Calculations on monoclinic ordered Hg$_{0.25}$Zn$_{0.75}$Sb$_2$ in #4 (temperature: 600, bands: hse06, carriers: holes, doping: 19) with perturbation theory (r2SCAN) yield an electronic relative permittivity ε$_{el}$ provided to AMSET of 13.9.
With perturbation theory (r2SCAN), we obtain for cubic NaBiSe$_2$ in #227 (temperature: 600, bands: hse06, carriers: electrons, doping: 19) an electronic relative permittivity ε$_{el}$ provided to AMSET of 9.3.
With perturbation theory (r2SCAN), we obtain for orthorhombic ordered Sn$_{0.5}$Ge$_{0.5}$Se$_{0.5}$S$_{0.5}$ in #26 (temperature: 900, bands: hse06, carriers: holes, doping: 19) an electronic relative permittivity ε$_{el}$ provided to AMSET of 13.2.
Calculations on monoclinic ordered Mg$_{0.5}$Hg$_{0.5}$As$_4$ in #4 (temperature: 600, bands: hse06, carriers: electrons, doping: 19) with perturbation theory (r2SCAN) yield an electronic relative permittivity ε$_{el}$ provided to AMSET of 15.2.
With perturbation theory (r2SCAN), we obtain for monoclinic ordered CdAs$_{0.5}$P$_{0.5}$ in #14 (temperature: 900, bands: hse06, carriers: electrons, doping: 19) an electronic relative permittivity ε$_{el}$ provided to AMSET of 15.5.
Calculations on orthorhombic Sc$_2$Te$_3$ in #70 (temperature: 600, bands: hse06, carriers: holes, doping: 19) with perturbation theory (r2SCAN) yield an electronic relative permittivity ε$_{el}$ provided to AMSET of 11.2.
Calculations on monoclinic Ba$_3$C$_4$N$_2$ in #14 (temperature: 900, bands: hse06, carriers: electrons, doping: 19) with perturbation theory (r2SCAN) yield an electronic relative permittivity ε$_{el}$ provided to AMSET of 4.8.
With perturbation theory (r2SCAN+U), we obtain for rhombohedral AgCu$_3$O$_2$ in #166 (temperature: 600, bands: hse06, carriers: electrons, doping: 19) an electronic relative permittivity ε$_{el}$ provided to AMSET of 6.9.
With perturbation theory (r2SCAN), we obtain for orthorhombic ThSnNSeI in #59 (temperature: 600, bands: hse06, carriers: holes, doping: 19) an electronic relative permittivity ε$_{el}$ provided to AMSET of 10.6.
Calculations on tetragonal TlCuO in #119 (temperature: 900, bands: hse06, carriers: electrons, doping: 19) with perturbation theory (r2SCAN+U) yield an electronic relative permittivity ε$_{el}$ provided to AMSET of 7.4.
With perturbation theory (r2SCAN), we obtain for monoclinic Ba$_3$AlN$_3$ in #14 (temperature: 900, bands: hse06, carriers: holes, doping: 19) an electronic relative permittivity ε$_{el}$ provided to AMSET of 7.1.
With perturbation theory (r2SCAN), we obtain for monoclinic Ag$_2$ZnO$_2$ in #15 an electronic relative permittivity ε$_{el}$ provided to AMSET of 5.5.
Calculations on tetragonal Ga$_2$Te$_3$ in #122 (temperature: 600, bands: hse06, carriers: holes, doping: 19) with perturbation theory (r2SCAN) yield an electronic relative permittivity ε$_{el}$ provided to AMSET of 10.6.
With perturbation theory (r2SCAN), we obtain for Cu2ZnTiTe4 (copper zinc titanium telluride) in P-42m (temperature: 900, bands: hse06, carriers: holes, doping: 19) an electronic relative permittivity ε$_{el}$ provided to AMSET of 8.3.
Calculations on cubic MgPo in #216 with perturbation theory (r2SCAN) yield an electronic relative permittivity ε$_{el}$ provided to AMSET of 6.1.
With perturbation theory (r2SCAN), we obtain for rhombohedral Na$_6$LaSb$_3$ in #166 (temperature: 900, bands: hse06, carriers: electrons, doping: 19) an electronic relative permittivity ε$_{el}$ provided to AMSET of 9.5.
With perturbation theory (r2SCAN), we obtain for monoclinic Cu$_3$HgZn$_2$GaSiTe$_8$ in #3 an electronic relative permittivity ε$_{el}$ provided to AMSET of 11.2.
Calculations on rhombohedral ordered Cd$_{0.5}$Zn$_{0.5}$GeO$_3$ in #146 (temperature: 300, bands: hse06, carriers: electrons, doping: 19) with perturbation theory (r2SCAN) yield an electronic relative permittivity ε$_{el}$ provided to AMSET of 4.5.
Calculations on YTa3S6 in P6322 (temperature: 900, bands: hse06, carriers: holes, doping: 19) with perturbation theory (r2SCAN) yield an electronic relative permittivity ε$_{el}$ provided to AMSET of 11.4.
Calculations on tetragonal CaSnTe$_2$ in #129 (temperature: 300, bands: hse06, carriers: holes, doping: 19) with perturbation theory (r2SCAN) yield an electronic relative permittivity ε$_{el}$ provided to AMSET of 20.6.
With perturbation theory (r2SCAN), we obtain for rhombohedral GaSi$_2$AsTe$_6$ in #146 (temperature: 600, bands: hse06, carriers: holes, doping: 19) an electronic relative permittivity ε$_{el}$ provided to AMSET of 16.1.
Calculations on monoclinic Te$_8$S in #5 (temperature: 900, bands: hse06, carriers: electrons, doping: 19) with perturbation theory (r2SCAN) yield an electronic relative permittivity ε$_{el}$ provided to AMSET of 23.7.
With perturbation theory (r2SCAN), we obtain for monoclinic RbGaP$_2$ in #4 (temperature: 900, bands: hse06, carriers: holes, doping: 19) an electronic relative permittivity ε$_{el}$ provided to AMSET of 6.3.
With perturbation theory (r2SCAN), we obtain for MgHgTe2 in R3m an electronic relative permittivity ε$_{el}$ provided to AMSET of 8.4.